Simulation summary

yttrium bromide, neutral Br antisite on the Y site (BrY) in a sheet, periodic cell with 32 atoms / GGA-PBEsol / total spin moment per cell: 2 μ_B / maximum site-projected spin moment: 0.708 μ_B
BaCoFeP2 (100) surface (I-4m2), 3.7 Å thick film / HSE12s / DOS within ~0.2 eV of EF: 0.116 states/eV per atom / DOS spin polarization near EF: 99.89 % / maximum site-projected spin moment: 3.130 μ_B
AlGaSe3 (C2/m) / MACE-MPA-0+D3(BJ) (machine-learned potential) / formation energy from the elements: -0.64 eV atom⁻¹
BaCa3Pd (10-10) surface (P6_3/mmc), 21.1 Å thick film / optB88-vdW / computed bandgap energy: 0.00 eV